{"formula": "melt-quenched amorphous InGaZnO4 (quench rate 3 K/ps)", "case": "Ga atom (bonded to 4 O; 2.93 Å from the defect) at interstitial H (charge -1; as H on metal; nearest metals Zn at 1.6 Å, Ga at 2.0 Å, Zn at 2.2 Å, Zn at 2.8 Å and Ga at 2.9 Å)", "xc": "r2SCAN", "remark": "not checked against measurements; a learned potential made the glass; usually not the lowest form at this charge; without the cell's charged background, about 0.2 eV higher per unit of positive charge; with the core hole its sign may differ", "initial-state Ga 1s core-level shift (CLS) from the mean Ga binding energy in the defect-free film [eV]": 0.24, "Ga 1s BE shift (initial state only, same atom, defective minus pristine) [eV]": 0.02}